DFT results

At the PBEsol level, Ca2Li8As3P [Pm, no. 6] shows a mean distance from P to its 10 nearest neighbours of 2.754 Å and a mean distance from As to its 10 nearest neighbours of 2.785 Å.